Relaxed structures from a DFT study of a vacancy of N next to interstitial H in BN (F-43m)

They can include metastable forms, forms that only their symmetry keeps from distorting, and reference structures, such as a clean host or a free molecule. Many lattices were held, and may come from another functional. Learned potentials proposed many of the starting structures, and made any amorphous part.

A supercell with the defect (48 B, 1 H and 47 N atoms, charge +1, net moment 1 μB), relaxed in r2SCAN:
96
Lattice="7.2196 -3.6098 3.6098 7.2196 -1.8049 -5.4147 0 9.0245 -1.8049" pbc="T T T"
B 7.213 1.808 -5.411
B 9.004 3.617 -5.393
B 7.236 5.424 -5.434
B 5.421 7.24 -5.435
N 8.123 -0.898 -4.516
N 6.313 0.911 -4.509
N 9.926 0.904 -4.509
N 8.113 2.71 -4.501
N 11.731 2.707 -4.51
N 6.346 4.527 -4.542
N 9.926 4.514 -4.51
N 4.529 6.344 -4.542
B 5.493 5.491 -3.7
B 10.821 -3.6 -3.601
B 9.023 -1.8 -3.615
B 7.218 0.006 -3.613
B 10.83 0.004 -3.609
B 5.406 1.804 -3.6
B 9.024 1.81 -3.605
B 12.637 1.81 -3.609
B 7.216 3.628 -3.611
B 10.829 3.613 -3.606
B 9.022 5.417 -3.612
B 3.628 7.219 -3.617
H 4.79 4.775 -3.012
N 8.131 -2.7 -2.714
N 11.73 -2.705 -2.708
N 6.324 -0.892 -2.714
N 9.929 -0.899 -2.707
N 13.534 -0.901 -2.703
N 4.511 0.902 -2.705
N 8.124 0.91 -2.702
N 11.736 0.906 -2.707
N 2.705 2.704 -2.7
N 6.294 2.725 -2.7
N 9.93 2.707 -2.703
N 13.545 2.715 -2.718
N 8.121 4.513 -2.707
N 2.73 6.294 -2.709
N 6.338 6.337 -2.722
B 12.632 -3.605 -1.807
B 7.23 -1.791 -1.815
B 10.819 -1.813 -1.815
B 5.417 -0.001 -1.807
B 9.018 -0.006 -1.813
B 12.64 0.018 -1.808
B 3.608 1.791 -1.802
B 7.23 1.796 -1.791
B 10.847 1.815 -1.808
B 1.789 3.609 -1.799
B 9.028 3.61 -1.804
B 7.216 5.416 -1.821
B 1.805 7.225 -1.801
B 5.489 3.494 -1.679
B 3.499 5.478 -1.687
N 11.734 -4.502 -0.911
N 9.926 -2.707 -0.902
N 4.516 -0.904 -0.906
N 8.129 -0.897 -0.903
N 11.73 -0.883 -0.88
N 2.708 0.902 -0.904
N 6.319 0.901 -0.899
N 9.947 0.905 -0.881
N 0.899 2.708 -0.902
N 4.506 2.699 -0.89
N 8.128 2.703 -0.897
N 2.696 4.505 -0.887
N 6.299 4.51 -0.915
N 9.931 4.508 -0.901
N 0.912 6.319 -0.91
N 4.509 6.297 -0.916
B 10.708 -0.116 -0.082
B 10.829 -3.612 -0.001
B 5.416 -1.806 -0.016
B 9.004 -1.824 -0.008
B 3.611 -0.001 -0.003
B 7.217 -0.004 0.003
B 1.802 1.807 0
B 5.42 1.786 0.021
B 9.025 1.798 0.011
B 3.605 3.609 0.018
B 7.232 3.6 0.012
B 5.406 5.41 0.004
N 8.117 -2.714 0.9
N 2.711 -0.903 0.899
N 6.314 -0.907 0.901
N 4.512 0.899 0.906
N 8.122 0.899 0.906
N 6.32 2.705 0.905
N 8.127 4.508 0.896
B 9.026 -3.613 1.801
B 7.213 -1.807 1.803
B 5.414 -0.001 1.806
B 7.218 1.804 1.809
N 6.314 -2.708 2.701
B 7.219 -3.605 3.605

A supercell with the defect (48 B, 1 H and 47 N atoms, charge +1, net moment 1 μB), relaxed in HSE06:
96
Lattice="7.2196 -3.6098 3.6098 7.2196 -1.8049 -5.4147 0 9.0245 -1.8049" pbc="T T T"
B 7.213 1.808 -5.411
B 9.004 3.617 -5.393
B 7.235 5.425 -5.434
B 5.421 7.24 -5.435
N 8.123 -0.898 -4.516
N 6.313 0.91 -4.51
N 9.926 0.904 -4.509
N 8.113 2.71 -4.502
N 11.731 2.706 -4.511
N 6.345 4.527 -4.54
N 9.926 4.513 -4.511
N 4.529 6.345 -4.542
B 5.495 5.496 -3.7
B 10.821 -3.6 -3.601
B 9.023 -1.8 -3.615
B 7.218 0.005 -3.613
B 10.83 0.003 -3.609
B 5.406 1.803 -3.601
B 9.024 1.81 -3.605
B 12.637 1.809 -3.608
B 7.216 3.627 -3.611
B 10.829 3.612 -3.606
B 9.022 5.417 -3.612
B 3.628 7.22 -3.618
H 4.787 4.783 -3.004
N 8.131 -2.701 -2.714
N 11.731 -2.705 -2.708
N 6.324 -0.892 -2.714
N 9.93 -0.9 -2.707
N 13.534 -0.901 -2.703
N 4.511 0.902 -2.705
N 8.124 0.909 -2.703
N 11.736 0.906 -2.707
N 2.702 2.701 -2.7
N 6.296 2.723 -2.7
N 9.93 2.707 -2.703
N 13.544 2.715 -2.718
N 8.121 4.513 -2.707
N 2.728 6.296 -2.71
N 6.34 6.339 -2.722
B 12.632 -3.606 -1.807
B 7.232 -1.79 -1.815
B 10.82 -1.813 -1.815
B 5.417 -0.001 -1.807
B 9.019 -0.005 -1.813
B 12.639 0.018 -1.807
B 3.608 1.79 -1.802
B 7.229 1.796 -1.793
B 10.847 1.814 -1.808
B 1.789 3.608 -1.8
B 9.028 3.61 -1.804
B 7.216 5.416 -1.821
B 1.805 7.225 -1.801
B 5.492 3.489 -1.677
B 3.493 5.486 -1.684
N 11.734 -4.503 -0.912
N 9.926 -2.708 -0.902
N 4.516 -0.904 -0.906
N 8.129 -0.897 -0.903
N 11.73 -0.885 -0.882
N 2.708 0.901 -0.904
N 6.319 0.901 -0.899
N 9.947 0.904 -0.882
N 0.899 2.707 -0.902
N 4.506 2.697 -0.889
N 8.128 2.703 -0.897
N 2.696 4.505 -0.888
N 6.299 4.509 -0.914
N 9.931 4.508 -0.902
N 0.912 6.319 -0.909
N 4.51 6.298 -0.916
B 10.706 -0.121 -0.084
B 10.829 -3.613 -0.001
B 5.417 -1.805 -0.016
B 9.004 -1.825 -0.007
B 3.611 -0.001 -0.002
B 7.217 -0.004 0.002
B 1.803 1.806 0
B 5.42 1.786 0.021
B 9.025 1.797 0.01
B 3.606 3.608 0.017
B 7.231 3.6 0.012
B 5.407 5.409 0.004
N 8.116 -2.715 0.9
N 2.711 -0.903 0.899
N 6.314 -0.907 0.901
N 4.512 0.898 0.907
N 8.122 0.899 0.906
N 6.32 2.705 0.905
N 8.126 4.508 0.897
B 9.026 -3.613 1.801
B 7.214 -1.807 1.803
B 5.414 -0.001 1.806
B 7.218 1.804 1.809
N 6.314 -2.708 2.701
B 7.219 -3.605 3.605

A supercell with the defect (48 B, 1 H and 47 N atoms, charge +1, net moment 1 μB), relaxed in PBEsol:
96
Lattice="7.2196 -3.6098 3.6098 7.2196 -1.8049 -5.4147 0 9.0245 -1.8049" pbc="T T T"
B 7.213 1.808 -5.411
B 9.005 3.617 -5.395
B 7.236 5.425 -5.433
B 5.422 7.24 -5.435
N 8.123 -0.899 -4.516
N 6.314 0.909 -4.51
N 9.926 0.903 -4.509
N 8.114 2.709 -4.503
N 11.731 2.706 -4.511
N 6.343 4.526 -4.538
N 9.927 4.513 -4.511
N 4.528 6.343 -4.539
B 5.496 5.498 -3.698
B 10.822 -3.601 -3.602
B 9.024 -1.8 -3.615
B 7.219 0.005 -3.613
B 10.83 0.003 -3.609
B 5.407 1.802 -3.602
B 9.024 1.809 -3.605
B 12.637 1.809 -3.608
B 7.216 3.626 -3.611
B 10.829 3.612 -3.607
B 9.022 5.417 -3.611
B 3.627 7.221 -3.618
H 4.777 4.773 -2.988
N 8.131 -2.701 -2.714
N 11.731 -2.706 -2.708
N 6.324 -0.893 -2.714
N 9.93 -0.899 -2.706
N 13.534 -0.901 -2.704
N 4.511 0.902 -2.706
N 8.125 0.909 -2.703
N 11.736 0.906 -2.707
N 2.702 2.701 -2.698
N 6.296 2.722 -2.703
N 9.93 2.707 -2.703
N 13.544 2.714 -2.717
N 8.122 4.513 -2.708
N 2.728 6.296 -2.712
N 6.339 6.338 -2.72
B 12.633 -3.606 -1.807
B 7.233 -1.789 -1.815
B 10.821 -1.812 -1.813
B 5.417 -0.001 -1.807
B 9.021 -0.005 -1.811
B 12.638 0.016 -1.806
B 3.606 1.79 -1.802
B 7.228 1.796 -1.794
B 10.846 1.814 -1.807
B 1.789 3.607 -1.8
B 9.028 3.61 -1.804
B 7.216 5.416 -1.82
B 1.805 7.225 -1.802
B 5.49 3.491 -1.683
B 3.495 5.484 -1.689
N 11.734 -4.503 -0.911
N 9.927 -2.707 -0.902
N 4.516 -0.904 -0.906
N 8.13 -0.896 -0.903
N 11.731 -0.885 -0.881
N 2.707 0.9 -0.903
N 6.319 0.901 -0.9
N 9.947 0.907 -0.881
N 0.899 2.707 -0.902
N 4.504 2.698 -0.892
N 8.126 2.704 -0.898
N 2.698 4.504 -0.891
N 6.298 4.511 -0.917
N 9.931 4.508 -0.902
N 0.912 6.319 -0.91
N 4.511 6.297 -0.918
B 10.713 -0.113 -0.073
B 10.829 -3.613 -0.001
B 5.417 -1.805 -0.015
B 9.005 -1.823 -0.007
B 3.611 -0.001 -0.002
B 7.217 -0.003 0.002
B 1.803 1.806 0
B 5.42 1.787 0.019
B 9.023 1.798 0.008
B 3.605 3.608 0.017
B 7.229 3.6 0.01
B 5.407 5.409 0.004
N 8.116 -2.715 0.9
N 2.711 -0.903 0.899
N 6.314 -0.907 0.901
N 4.512 0.899 0.906
N 8.121 0.9 0.906
N 6.319 2.706 0.904
N 8.126 4.508 0.896
B 9.025 -3.613 1.801
B 7.214 -1.807 1.803
B 5.414 -0.001 1.806
B 7.217 1.804 1.809
N 6.314 -2.709 2.701
B 7.219 -3.606 3.605

A supercell with the defect (48 B, 1 H and 47 N atoms, charge +1, net moment 1 μB), relaxed in RPBE:
96
Lattice="7.2196 -3.6098 3.6098 7.2196 -1.8049 -5.4147 0 9.0245 -1.8049" pbc="T T T"
B 7.213 1.808 -5.411
B 9.006 3.617 -5.395
B 7.235 5.425 -5.433
B 5.422 7.239 -5.434
N 8.123 -0.899 -4.516
N 6.314 0.91 -4.51
N 9.926 0.903 -4.509
N 8.114 2.709 -4.502
N 11.731 2.706 -4.511
N 6.343 4.526 -4.538
N 9.927 4.513 -4.511
N 4.528 6.342 -4.538
B 5.492 5.492 -3.694
B 10.822 -3.602 -3.603
B 9.024 -1.8 -3.615
B 7.219 0.005 -3.613
B 10.83 0.003 -3.609
B 5.407 1.803 -3.602
B 9.024 1.81 -3.605
B 12.637 1.809 -3.608
B 7.216 3.627 -3.611
B 10.829 3.612 -3.606
B 9.022 5.417 -3.612
B 3.627 7.22 -3.618
H 4.785 4.774 -2.995
N 8.131 -2.701 -2.714
N 11.731 -2.706 -2.708
N 6.324 -0.893 -2.713
N 9.93 -0.899 -2.706
N 13.533 -0.901 -2.704
N 4.511 0.902 -2.705
N 8.124 0.91 -2.703
N 11.736 0.906 -2.707
N 2.703 2.702 -2.698
N 6.295 2.724 -2.703
N 9.93 2.707 -2.703
N 13.544 2.714 -2.717
N 8.122 4.513 -2.708
N 2.729 6.294 -2.712
N 6.338 6.337 -2.72
B 12.633 -3.606 -1.807
B 7.232 -1.79 -1.815
B 10.821 -1.811 -1.813
B 5.417 -0.001 -1.807
B 9.021 -0.005 -1.811
B 12.639 0.017 -1.806
B 3.607 1.791 -1.802
B 7.228 1.797 -1.793
B 10.846 1.814 -1.807
B 1.789 3.607 -1.8
B 9.028 3.61 -1.804
B 7.216 5.416 -1.821
B 1.805 7.224 -1.802
B 5.486 3.495 -1.686
B 3.498 5.479 -1.692
N 11.734 -4.504 -0.911
N 9.927 -2.707 -0.902
N 4.516 -0.904 -0.906
N 8.13 -0.897 -0.902
N 11.732 -0.883 -0.88
N 2.707 0.901 -0.903
N 6.319 0.901 -0.9
N 9.948 0.907 -0.88
N 0.899 2.707 -0.902
N 4.503 2.699 -0.892
N 8.126 2.704 -0.898
N 2.698 4.503 -0.891
N 6.297 4.511 -0.917
N 9.931 4.508 -0.902
N 0.912 6.318 -0.91
N 4.511 6.295 -0.919
B 10.715 -0.11 -0.071
B 10.83 -3.613 -0.001
B 5.417 -1.805 -0.015
B 9.006 -1.823 -0.007
B 3.611 -0.001 -0.003
B 7.217 -0.003 0.002
B 1.802 1.806 0
B 5.42 1.788 0.019
B 9.024 1.798 0.009
B 3.605 3.608 0.017
B 7.229 3.6 0.01
B 5.407 5.409 0.004
N 8.116 -2.715 0.9
N 2.711 -0.903 0.899
N 6.313 -0.907 0.901
N 4.512 0.899 0.906
N 8.121 0.9 0.906
N 6.319 2.706 0.904
N 8.126 4.508 0.896
B 9.025 -3.613 1.801
B 7.214 -1.807 1.803
B 5.414 -0.001 1.806
B 7.217 1.804 1.809
N 6.314 -2.709 2.701
B 7.219 -3.606 3.605
